{"formula": "adsorbed HCOO on Ru(10-15) bearing 1.2 preadsorbed 2,4-dimethylpentadienyl (dmpd) groups per nm²", "case": "1.69 nm² cell, dmpd: 2,4-dimethylpentadienyl", "xc": "rev-vdW-DF2", "shortest interfacial O–Ru bond, adsorbate O to surface Ru [Å]": 2.09, "intra-adsorbate O–C bond length [Å]": 1.27, "intra-adsorbate C–H bond length [Å]": 1.11}